Simulation summary

Task: estimate the r2SCAN result for O_i point defect near the interface of a-Al2O3 on a-SiO2 (0.5 Å deep in a-Al2O3 from interface 2, 1 O + 1 Si bonded in charge state +1, 1 Al + 1 Si bonded in charge state -2) (remark: one site in one model; the glass itself may hold the carrier; not converged with the cell's size; the same calculation in HSE06 missed its lab check).
Answer: thermodynamic charge-state transition energy (+1/0) measured from the valence band top of amorphous Al2O3 0.17 eV